DFT results

monoclinic HfO2 in P21/c, C on O's site, on the O site with 3 Hf neighbours at a mean 2.08 Å, net spin 0 μB at charge +2 and 1 μB at charge +1, in a metastable form at charge +2 by HSE06 (remark: one charge is never the lowest (negative U); the spin is unsure) => total mass-weighted distortion ΔQ (+2/+1) 2.62 amu^½ Å, maximum atomic displacement between charge states +2 and +1 0.18 Å
pair of neutral Nb and Pt atoms in vacuum, lowest electronic state found, relative to the separate atoms by scalar-relativistic Hartree-Fock (remark: not checked against measurements) => energy relative to the separated atoms at R = 0.8 Å 675.6 eV, energy relative to the separated atoms at R = 0.9 Å 403.2 eV, energy relative to the separated atoms at R = 1 Å 244.4 eV
non-crystalline InGaZnO₄ formed by cooling at 270 kelvin per picosecond, In atom (with a share of the trapped electrons; neighbours O at 2.15, 2.22 and 2.33 Å; nearest metal Zn at 3.01 Å; 2.03 Å from the defect) at an O vacancy holding one H (charge -1; as H on metal; the missing O was bonded to 2 In and 1 Ga; nearest metals Zn at 1.7 Å, In at 2.0 Å, In at 2.5 Å, Zn at 3.0 Å and Ga at 3.5 Å) by HSE06 on r2SCAN geometries (remark: such values missed their lab check, which had only other elements; a learned potential made the glass; it may ionize in a larger cell; metals trap two of the electrons, and in HSE06 such forms are almost never as stable as charge +1) => ¹¹⁵In C_Q 251 MHz, asymmetry parameter of the nuclear quadrupole interaction 0.75
SiMe4 adsorbed on amorphous SiO2 with 4.1 OH per nm², coverage 0.69 per nm², intact by HSE06-D3//r2SCAN+rVV10 (remark: the same calculation in r2SCAN+rVV10 missed its lab check; one small patch, and a learned potential made the glass; the surface is metastable, as it has a lower form) => adsorption energy, defined as E(adsorbate/surface) − E(surface) − E(free adsorbate) -0.74 eV
intermediate in the aqueous cleavage of the Si-N bond of Si(NH2)3-NHSiF3 (a cluster model of silicon nitride) by OH⁻, 3 further explicit waters, etchant at 1 mol/L, associative path; at this point: adduct by ωB97M-V/SMD//B3LYP-D4 => Si-N WBO (bond to leaving group) 0.50, IAO atomic charge at the Si centre 1.71 e, leaving N atom charge (IAO) -1.22 e, WBI of the newly formed Si–O bond 0.51
H/Si(110), reaction GeH3(g) + H* → GeH4(g) (abstraction by a radical) at a surface Si atom, 1.25 nm² cell by r2SCAN+rVV10 (remark: this method missed its lab check on barriers; no saddle was found) => forward barrier from the beginning of the reaction path 0.00 eV, ΔE‡_overall, largest rise from any state to a subsequent one, desorption step included 0.15 eV
addition WOF₄(g) + NH₃(g) → W(NH₂)(OH)F₄(g) by transition-state theory with Eckart tunneling on CCSD(T)//ωB97X-D3(BJ) (ωB97X-V for some structures) (remark: not checked against measurements; may be far slower at low pressure; its basis overbinds saddles with such heavy atoms, so the barrier is probably too low) => log10(k_∞/cm³ molecule⁻¹ s⁻¹) at 100 °C -29.7, log10(k_∞/cm³ molecule⁻¹ s⁻¹) at 200 °C -26.2, log10(k_∞/cm³ molecule⁻¹ s⁻¹) at 300 °C -23.9, log10(k_∞/cm³ molecule⁻¹ s⁻¹) at 400 °C -22.2
bare W(100), one impact of a neutral 8 eV He atom, incident along the normal, on a line that passes 1.65 Å from W at the top and 1.80 Å from W at the top, slab at 0 K, depths below the host's highest atom, negative above it by r2SCAN molecular dynamics (remark: one trajectory, not a mean) => distance from the projectile to the nearest atom at 0.7 fs 3.49 Å, distance from the projectile to the nearest atom at 4 fs 2.93 Å, distance from the projectile to the nearest atom at 7.4 fs 2.42 Å, distance from the projectile to the nearest atom at 11 fs 2.00 Å, distance from the projectile to the nearest atom at 15 fs 1.74 Å, distance from the projectile to the nearest atom at 21.4 fs 1.41 Å